| Formula | Symmetry | experiment | Method | Result |
|---|---|---|---|---|
| (NH4)3CsGe4Br12 | R3 | - | r²SCAN+rVV10 | density 3.50 g/cm³; cohesive energy 3.09 eV/atom |
| BaCu2O4 (barium copper oxide) | Pnma | - | r²SCAN+U | density 4.97 g/cm³ |
| La4Ti3O12 | R-3 | - | PBEsol | density 6.46 g/cm³ |
| Li2Si2O5 | Imm2 | Li2Si2O5 (amorphous): density = 2.347 g/cm³ | r2SCAN | density 2.60 g/cm³; energy above competing phases 98 meV/atom; cohesive energy 5.70 eV/atom |
| Pa2GeSi5 | P4/mmm | - | r2SCAN | density 7.96 g/cm³; energy above competing phases 52 meV/atom; cohesive energy 5.34 eV/atom; states at Fermi level 0.58 per eV per atom |
| YMn2H (yttrium manganese hydride) | C2/m | - | PBEsol | density 6.53 g/cm³; energy above competing phases 260 meV/atom; states at Fermi level 0.68 per eV per atom |
| Ta2NbN4 (tantalum niobium nitride) | I4/mmm | - | r²SCAN+rVV10 | density 10.92 g/cm³; energy above competing phases 86 meV/atom; cohesive energy 7.37 eV/atom; states at Fermi level 0.21 per eV per atom |
| BiBr3 | R-3c | BiBr3 (P21/c): density = 5720 kg/m³ (298 K) | r2SCAN | density 5.39 g/cm³; energy above competing phases 42 meV/atom |